Task: estimate the HSE06 on r2SCAN+rVV10 geometries result for ZB Zn$_{0.67}$Mg$_{0.33}$O:Li (Li on 8.33% of cation sites, compensating V_O on 4.17% of O sites) (cell and ions relaxed to zero stress, single Zn$_{28}$Mg$_{16}$Li$_4$O$_{46}$ SQS cell) (remark: this method missed its lab check).
Answer: calculated band gap (counting any defect levels) 3.03 eV

Q: What does HSE06 ΔSCF on r2SCAN geometries give for a Zn atom (neighbours O at 1.95, 1.98, 2.00 and 2.07 Å; nearest metal Zn at 2.68 Å; 2.52 Å from the defect) at interstitial H (charge +1; as a hydroxyl; nearest metals Zn at 2.5 Å, Zn at 2.6 Å, Zn at 2.6 Å, In at 2.6 Å and In at 2.8 Å) in In-Zn-O in the amorphous phase (In:Zn at. ratio 1:1) (remark: not checked against measurements; a learned potential made the glass; without the cell's charged background, about 0.2 eV higher per unit of positive charge)?
A: The core-level Zn 2p binding-energy shift (relative to its element's mean in the defect-free film) is 0.49 eV.

Q: What does LAK on r2SCAN geometries give for a Zn atom (bonded to 4 O; 2.72 Å from the defect) at an O vacancy (charge 0; the missing O was bonded to 1 Ga and 2 Zn; nearest metals Zn at 1.6 Å, Zn at 1.6 Å, Ga at 2.4 Å, Zn at 2.7 Å and Zn at 2.8 Å) in Ga-Zn-O in the amorphous phase (Ga:Zn at. ratio 1:5) (remark: such values missed their lab check; a learned potential made the glass)?
A: The quadrupole coupling C_Q of ⁶⁷Zn is -16.3 MHz.

Q: What does LAK on r2SCAN geometries give for an O atom (bonded to 1 In, 1 Ga and 2 Zn; 3.50 Å from the defect) at an O vacancy holding one H (charge +1; as H on metal; the missing O was bonded to 2 In, 1 Ga and 1 Zn; nearest metals In at 2.0 Å, Zn at 2.1 Å, In at 2.4 Å, Ga at 3.0 Å and Ga at 3.3 Å) in amorphous In-Ga-Zn oxide (In:Ga:Zn = 1:3:2) (remark: such values missed their lab check; a learned potential made the glass)?
A: The quadrupole coupling C_Q of ¹⁷O is -2.58 MHz.

Task: estimate the rev-vdW-DF2 with HSE06 band edges result for lead at the magnesium position in ordered Mg$_{0.75}$Cd$_{0.25}$Te in P$\bar{4}$3m, cubic (ordered alloy, chemical potentials referenced to the elemental phases) (remark: not checked against measurements).
Answer: formation energy with Fermi level in mid gap 1.94 eV and most stable charge with Fermi level in mid gap 0.00 e

Task: estimate the ωB97M-V/SMD//B3LYP-D4 result for HBr-mediated Al–P bond scission in the AlP model cluster AlCl2(H2O)-PH2 in water (3 extra explicit H2O, [preassociated etchant] = 1 M, via initial coordination of the entering group to the metal) (remark: this method missed its lab check; includes the metal's uptake of water; the metal may hold too few waters).
Answer: electronic energy of the reactant complex relative to the separated reactants -48.3 kJ/mol, electronic energy of the first transition state relative to the separated reactants (H transfer) -17.8 kJ/mol, electronic energy of the first intermediate relative to the separated reactants (with the bond whole and no new group other than water on the metal) -150.0 kJ/mol, electronic energy of the second transition state relative to the separated reactants (Al-Br forms) -109.6 kJ/mol, electronic energy of the second intermediate relative to the separated reactants (with the bond whole and a new group other than water on the metal) -122.8 kJ/mol and electronic energy of the third transition state relative to the separated reactants (Al-P breaks) -117.1 kJ/mol

Task: estimate the r2SCAN with half a core hole result for an O atom (neighbours Ga at 1.87 Å (which has 4 O), Ga at 1.88 Å (4 O), Zn at 1.91 Å (4 O)) in amorphous InGaZnO$_4$ with a low mass density of 4.75 g cm⁻³ (pristine structure from quench run 5, 1 eV line broadening, absolute energy scale set by the measured peak of ZnO) (remark: not checked against measurements; a learned potential made the glass).
Answer: peak cross-section of the O K-edge absorption (1st of 2 peaks) 1.41 Mb and peak cross-section of the O K-edge absorption (2nd of 2 peaks) 1.26 Mb

Task: estimate the DFT-r2SCAN result for an In atom (bonded to 6 O at 2.07 to 2.29 Å) in In-Ga-O in the amorphous phase (In:Ga at. ratio 1:5) (defect-free quenched configuration #8) (remark: such values missed their lab check, which had only other elements; a learned potential made the glass).
Answer: quadrupole coupling C_Q of ¹¹⁵In -257 MHz and field-gradient asymmetry η 0.89

Q: What does r2SCAN-D4//ωB97X-D3(BJ) give for the protonolysis reaction Ti(CH$_3$)Cl$_3$(g) + CH$_3$OH(g) → Ti(CH$_3$O)Cl$_3$(g) + CH$_4$(g) (remark: the same calculation in ωB97M-V missed its lab check on activation energies)?
A: The activation enthalpy at 298 K (from separated reactants, singlet path) is 11.4 kJ/mol.

Task: estimate the rev-vdW-DF2 result for an ordered monolayer of the thiol C7H8S (R-SH → RS* + ½ H2, R = benzyl) on bare Rh(111) surface (areal density 4.02 nm⁻², 2-molecule supercell) (remark: this kind of calculation missed its lab check).
Answer: monolayer thickness (from the uncoated surface's top atom to the molecules', not counting H) 6.5 Å

Q: What does RPBE//r2SCAN+rVV10 give for the reaction Cu* + Br* + Hhfac(g) → Cu vacancy + Cu(hfac)(g) + HBr(g) at a top Cu atom (originally bonded to 3 Br) on CuBr(110) (1.78 nm^2 surface supercell) (remark: r2SCAN+rVV10 missed its lab check on which materials etch; the whole slab distorted, so it may not be the real surface)?
A: The overall reaction energy per atom removed is 1.91 eV.

Task: estimate the DFT-HSE06 result for interstitial hafnium (Hf$_\text{i}$) diffusion in monoclinic zirconia in P2$_1$/c, monoclinic (path: the lowest for long-range travel along one line, charge +2) (remark: not checked against measurements).
Answer: migration barrier 2.58 eV